Crystal & Space group & Method & Result \\
\hline
Pt7Ag4 & Cm & DFT (r2SCAN) & states at the Fermi level per eV per atom of its element (Pt 5d) 1.16; states at the Fermi level per eV per atom of its element (Ag 4d) 0.11 \\
Nb-Ni-Pt compound Nb$_2$Ni$_3$Pt$_4$ & C2/m & DFT (r2SCAN) & states at the Fermi level per eV per atom of its element (Nb 4d) 0.67; states at the Fermi level per eV per atom of its element (Ni 3d) 0.68; states at the Fermi level per eV per atom of its element (Pt 5d) 0.32 \\